Q: What does LDA give for MnFeCo6 [P4/mmm] (-2.4% strain along [110], no Poisson relaxation)?
A: The density of electronic states g(E) within roughly 0.2 eV on either side of the Fermi level is 1.537 states/eV per atom, the spin polarisation of the electronic states near the Fermi level is 23.32 %, the maximum local spin moment is 1.841 Bohr magnetons and the uniaxial normal stress (compression negative) is -15.06 GPa.

Q: What does revPBE give for Sn3Si5 [P3m1] (on the lattice of Ge3Si5)?
A: The density of electronic states g(E) within roughly 0.2 eV on either side of the Fermi level is 0.235 states/eV per atom.

Task: estimate the PBE result for NbSiC2 [R3m].
Answer: density of electronic states g(E) within roughly 0.2 eV on either side of the Fermi level 0.468 states/eV per atom and mean Fermi speed 3.320 10⁵ m/s

Task: estimate the SCAN result for WHfS2Se2 [P3m1] (constrained to the WMoS2Se2 lattice).
Answer: density of electronic states g(E) within roughly 0.2 eV on either side of the Fermi level 0.197 states/eV per atom

Task: estimate the optB88-vdW result for NaPb [R-3m].
Answer: density of electronic states g(E) within roughly 0.2 eV on either side of the Fermi level 0.627 states/eV per atom and mean Fermi speed 7.266 10⁵ m/s

Q: What does LDA give for BaPd2P2 [P4/mmm] (on the lattice of BaPd2As2) (remark: doubtful)?
A: The density of electronic states g(E) within roughly 0.2 eV on either side of the Fermi level is 0.272 states/eV per atom.

Q: What does PBE give for zirconium(III) nitride [P63/mmc] (constrained to the NbN lattice)?
A: The density of electronic states g(E) within roughly 0.2 eV on either side of the Fermi level is 0.308 states/eV per atom.

Task: estimate the r2SCAN result for TaCd3 [Pm-3m] (biaxially strained by +1% in the (001) plane, cell otherwise fixed).
Answer: density of electronic states g(E) within roughly 0.2 eV on either side of the Fermi level 0.362 states/eV per atom, mean Fermi speed 5.431 10⁵ m/s, strain energy 2.399 meV per atom and average in-plane stress (σxx + σyy)/2 (tensile > 0) 2.359 GPa

Q: What does PBEsol give for HfTiSi2 [P21/m] (biaxial ε∥ = +2.4%, (001) plane)?
A: The density of electronic states g(E) within roughly 0.2 eV on either side of the Fermi level is 0.286 states/eV per atom, the strain energy is 15.44 meV per atom and the average in-plane stress (σxx + σyy)/2 (tensile > 0) is 6.462 GPa.

Task: estimate the PBEsol result for BiRuTi2O6 [R3].
Answer: density of electronic states g(E) within roughly 0.2 eV on either side of the Fermi level 0.341 states/eV per atom

Task: estimate the PBEsol result for B2 ruthenium monoaluminide.
Answer: density of electronic states g(E) within roughly 0.2 eV on either side of the Fermi level 0.790 states/eV per atom and mean Fermi speed 5.598 10⁵ m/s

Task: estimate the PBE result for Ca2MgPbGe2 [P-4m2] (biaxial ε∥ = +2.4%, (110) plane) (remark: doubtful).
Answer: density of electronic states g(E) within roughly 0.2 eV on either side of the Fermi level 0.187 states/eV per atom